Computed values

compound; symmetry; system; theory; theoretical band gap [eV]
trigonal Pt3Ag2Cu; P-3m1; -; HSE12s; 0.00
Cu2HgTiSSe3; Cm; +3% shear strain between [001] and [010]; TASK; 0.43